DFT results

| Crystal | Symmetry | Case | Functional | Result |
|---|---|---|---|---|
| Ca2Mg4PBi3 | P3m1 | - | PET-OMAD-S (machine-learned potential) | lowest Γ-point phonon frequency excluding acoustic modes (imaginary reported as negative) 43.11 1/cm |
| MgScS2I | I-4m2 | - | PET-MAD-S 1.6+D3(BJ) (machine-learned potential) | lowest Γ-point phonon frequency excluding acoustic modes (imaginary reported as negative) 60.98 1/cm |
| SrSnO3 | Pm-3m | on the lattice of SrTiO3 | MACE-MPA-0+D3(BJ) (machine-learned potential) | lowest Γ-point phonon frequency excluding acoustic modes (imaginary reported as negative) 125.3 1/cm |
| W4Ti | R-3m, #166 | - | PET-OMat-S (machine-learned potential) | lowest Γ-point phonon frequency excluding acoustic modes (imaginary reported as negative) 152.4 1/cm |
| Sn2GeSi | P3m1, #156 | at p = 4.5 GPa | RPBE | lowest Γ-point phonon frequency excluding acoustic modes (imaginary reported as negative) 35.96 1/cm |
| NaCdP | P63mc | - | PET-MAD-S 1.6 (machine-learned potential) | lowest Γ-point phonon frequency excluding acoustic modes (imaginary reported as negative) 32.81 1/cm |
| RuNiGe2 | P4/mmm, #123 | biaxially strained by +3% in the (001) plane, cell otherwise fixed | PBE | lowest Γ-point phonon frequency excluding acoustic modes (imaginary reported as negative) 72.72 1/cm |
| PbCd3Se4 | R3m, #160 | - | PET-MAD-S 1.6 (machine-learned potential) | lowest Γ-point phonon frequency excluding acoustic modes (imaginary reported as negative) -25.01 1/cm |
| 1T-NbSe2 | - | - | r2SCAN+rVV10 | lowest Γ-point phonon frequency excluding acoustic modes (imaginary reported as negative) 151.1 1/cm |
| tetradymite-type Sb2SeTe2 | - | - | LDA | lowest Γ-point phonon frequency excluding acoustic modes (imaginary reported as negative) 50.66 1/cm |
| Zn2C | Pnnm, #58 | - | PET-MAD-S 1.6 (machine-learned potential) | lowest Γ-point phonon frequency excluding acoustic modes (imaginary reported as negative) 83.09 1/cm |
| GeSb2Se4 | - | 2D form | PBE | lowest Γ-point phonon frequency excluding acoustic modes (imaginary reported as negative) 28.56 1/cm |
| NiPdSi2 | P21/m, #11 | - | SevenNet-l3i5 (machine-learned potential) | lowest Γ-point phonon frequency excluding acoustic modes (imaginary reported as negative) 93.52 1/cm |
| Al2SeS | - | 2D form, under an in-plane biaxial strain of +2% | PBEsol | lowest Γ-point phonon frequency excluding acoustic modes (imaginary reported as negative) 70.71 1/cm |
| ZnO | P42/mnm, #136 | at p = 1.5 GPa | SevenNet-l3i5 (machine-learned potential) | lowest Γ-point phonon frequency excluding acoustic modes (imaginary reported as negative) 44.15 1/cm |
| AlIn2GaAs4 | P-42m, #111 | - | PBEsol | lowest Γ-point phonon frequency excluding acoustic modes (imaginary reported as negative) 47.26 1/cm |
| SnOS | P4/nmm, #129 | - | PET-OMat-S (machine-learned potential) | lowest Γ-point phonon frequency excluding acoustic modes (imaginary reported as negative) -95.26 1/cm |
| 4H-Ge | - | biaxially strained by +1.5% in the (10-10) plane | MACE-MPA-0 (machine-learned potential) | lowest Γ-point phonon frequency excluding acoustic modes (imaginary reported as negative) 57.05 1/cm |
| γ-CuBr | F-43m, #216 | -0.8% [110] uniaxial strain | PBEsol | lowest Γ-point phonon frequency excluding acoustic modes (imaginary reported as negative) 144.4 1/cm |
| hcp La | P63/mmc, #194 | biaxially strained by -0.8% in the (0001) plane | PBEsol | lowest Γ-point phonon frequency excluding acoustic modes (imaginary reported as negative) 30.03 1/cm |
| In4PAs2Sb | Pm, #6 | - | MACE-MPA-0 (machine-learned potential) | lowest Γ-point phonon frequency excluding acoustic modes (imaginary reported as negative) 42.56 1/cm |
| Mg3CdS4 | Pm-3m | - | PET-OMat-S (machine-learned potential) | lowest Γ-point phonon frequency excluding acoustic modes (imaginary reported as negative) 72.51 1/cm |
| cubic perovskite CaSnO3 | Pm-3m, #221 | - | PBE | lowest Γ-point phonon frequency excluding acoustic modes (imaginary reported as negative) -132.2 1/cm |
| L21 LaCu2In | - | - | WC | lowest Γ-point phonon frequency excluding acoustic modes (imaginary reported as negative) 91.24 1/cm |
| YScIn2N4 | R-3m, #166 | - | r²SCAN | lowest Γ-point phonon frequency excluding acoustic modes (imaginary reported as negative) 86.99 1/cm; mean high-frequency relative permittivity 8.044; zero-frequency electronic refractive index (directional average) 2.836; refractive index difference n_e − n_o -0.089 |
| BaTe2 | I4/mcm, #140 | - | r²SCAN | lowest Γ-point phonon frequency excluding acoustic modes (imaginary reported as negative) 15.91 1/cm |
| SnSi3C4 | P-43m, #215 | -3.6% [111] uniaxial strain | LDA | lowest Γ-point phonon frequency excluding acoustic modes (imaginary reported as negative) 222.0 1/cm; mean high-frequency relative permittivity 7.859; zero-frequency electronic refractive index (directional average) 2.804 |
| CdSO3 | P21/m | on the lattice of PbSO3 | SevenNet-0 (machine-learned potential) | lowest Γ-point phonon frequency excluding acoustic modes (imaginary reported as negative) 11.99 1/cm |
| ZnCdO2 | P4/mmm, #123 | - | MACE-MPA-0 (machine-learned potential) | lowest Γ-point phonon frequency excluding acoustic modes (imaginary reported as negative) -99.32 1/cm |
| ScMnNi4In2 | R-3m, #166 | - | MACE-MPA-0 (machine-learned potential) | lowest Γ-point phonon frequency excluding acoustic modes (imaginary reported as negative) 69.99 1/cm |
| wurtzite InAs | - | biaxially strained by -1% in the (0001) plane | SevenNet-0 (machine-learned potential) | lowest Γ-point phonon frequency excluding acoustic modes (imaginary reported as negative) 42.54 1/cm |
| CuRhP | P-62m, #189 | - | SevenNet-l3i5 (machine-learned potential) | lowest Γ-point phonon frequency excluding acoustic modes (imaginary reported as negative) -109.8 1/cm |